Calculated properties

We ran r2SCAN on a Ga atom (bonded to 4 O; to 5 O without the defect; 2.48 Å from the defect) at interstitial H (charge -1; as H on metal; nearest metals Ga at 1.5 Å, Ga at 2.5 Å, In at 2.5 Å, Ga at 3.0 Å and Ga at 3.2 Å) in amorphous indium gallium oxide with an atomic In:Ga ratio of 1:5 (remark: such values missed their lab check; a learned potential made the glass; usually not the lowest form at this charge; includes a lasting rearrangement of the glass) and found that its ⁷¹Ga NMR quadrupolar coupling parameter C_Q is 15.9 MHz and its EFG asymmetry parameter η is 0.64.